Simulation summary

Mg<sub>2</sub>ZnO<sub>3</sub> (P-3m1) | DD-r2SCANH | theoretical smallest valence-to-conduction band gap at the same k-point: 6.460 eV
ZnN<sub>4</sub>H<sub>8</sub>Cl<sub>2</sub> (C2/m) | hybrid DFT (HSE06) | theoretical smallest valence-to-conduction band gap at the same k-point: 6.433 eV | median optical excitation energy: 11.88 eV
rhombohedral S, biaxial ε<sub>∥</sub> = +2.25%, (0001) plane | DSH | theoretical smallest valence-to-conduction band gap at the same k-point: 4.439 eV
MgC<sub>2</sub> (P4<sub>2</sub>/mnm), +1.5% (110) biaxial strain, out-of-plane dimension fixed | GW (G0W0 from r2SCAN) | theoretical smallest valence-to-conduction band gap at the same k-point: 5.141 eV
W<sub>2</sub>Mo<sub>2</sub>SSe<sub>7</sub> (P3m1), biaxial ε<sub>∥</sub> = +1%, (0001) plane | r2SCAN+rVV10 | theoretical smallest valence-to-conduction band gap at the same k-point: 0.692 eV
Ba<sub>3</sub>As<sub>2</sub>Bi (P-62m) | B3PW91 | theoretical smallest valence-to-conduction band gap at the same k-point: 1.470 eV
Pb<sub>2</sub>CdSnTe<sub>4</sub> (R3m) | hybrid DFT (HSE06) | theoretical smallest valence-to-conduction band gap at the same k-point: 0.958 eV
BePbN<sub>2</sub> (I-42d) | MS0 | theoretical smallest valence-to-conduction band gap at the same k-point: 0.606 eV
GaAlPAs (P3m1) | QSGW | theoretical smallest valence-to-conduction band gap at the same k-point: 2.492 eV
AgScF4 (P4/mmm) | RS-DDH | theoretical smallest valence-to-conduction band gap at the same k-point: 6.226 eV | median optical excitation energy: 13.38 eV
C<sub>7</sub>H<sub>3</sub>IN<sub>4</sub> (P2<sub>1</sub>), pressurized to 4.5 GPa | r2SCAN+D3(BJ) | theoretical smallest valence-to-conduction band gap at the same k-point: 2.380 eV
GaAl<sub>4</sub>As<sub>4</sub>Sb (Imm2), biaxial ε<sub>∥</sub> = -1.5%, (001) plane | DFT (PBEsol) | theoretical smallest valence-to-conduction band gap at the same k-point: 0.879 eV
C<sub>10</sub>H<sub>10</sub>Au<sub>2</sub>Cl<sub>2</sub>N<sub>2</sub>Se<sub>2</sub> (P-1) | B1WC | theoretical smallest valence-to-conduction band gap at the same k-point: 3.055 eV
Pb<sub>4</sub>SnTe<sub>5</sub> (Imm2), in the unit cell of Cd<sub>4</sub>SnTe<sub>5</sub> | DFT (r2SCAN) | theoretical smallest valence-to-conduction band gap at the same k-point: 0.554 eV; vs measured: Pb0.8Sn0.2Te (alloy, Fm-3m): band gap = 0.21 eV (300 K, p-type, electrolyte contact, near-surface region, capacitance-voltage extrapolation)
In<sub>5</sub>AlP<sub>5</sub>Sb (Pmm2), uniaxially strained by -1% along [100] | hybrid DFT (HSE06) | theoretical smallest valence-to-conduction band gap at the same k-point: 0.988 eV
C<sub>51</sub>H<sub>33</sub>Cl<sub>3</sub>O<sub>4</sub>S<sub>4</sub> (P1) | rVV10 | theoretical smallest valence-to-conduction band gap at the same k-point: 2.496 eV
wurtzite ZnO | hybrid DFT (HSE06) | theoretical smallest valence-to-conduction band gap at the same k-point: 2.347 eV; vs measured: band gap = 3.4 eV (0 K)
C<sub>13</sub>H<sub>12</sub>N<sub>2</sub>O<sub>2</sub> (P-1), +2.4% (001) biaxial strain, out-of-plane dimension fixed | r2SCAN+D3(BJ) | theoretical smallest valence-to-conduction band gap at the same k-point: 2.640 eV
Cu<sub>4</sub>ScInAl<sub>2</sub>S<sub>4</sub>Se<sub>4</sub> (C2) | DFT (PBEsol) | theoretical smallest valence-to-conduction band gap at the same k-point: 0.905 eV
C<sub>6</sub>H<sub>4</sub>BrNO (P2<sub>1</sub>) | DFT (LDA) (remark: doubtful: it relaxed to a cell whose proportions differ from the given one's by over 8%) | theoretical smallest valence-to-conduction band gap at the same k-point: 0.323 eV
SrCaNI (R-3m) | DD-PBE0 | theoretical smallest valence-to-conduction band gap at the same k-point: 3.362 eV
Ca<sub>2</sub>MgSi<sub>2</sub>S<sub>7</sub> (P-42<sub>1</sub>m) | vdW-DF2 | theoretical smallest valence-to-conduction band gap at the same k-point: 3.133 eV
In<sub>2</sub>Ga<sub>2</sub>AlSb<sub>5</sub> (C222<sub>1</sub>), biaxial ε<sub>∥</sub> = +0.5%, (001) plane | hybrid DFT (HSE06) | theoretical smallest valence-to-conduction band gap at the same k-point: 0.670 eV
Cd3Be2Te5 (Imm2) | hybrid DFT (HSE06) | theoretical smallest valence-to-conduction band gap at the same k-point: 2.196 eV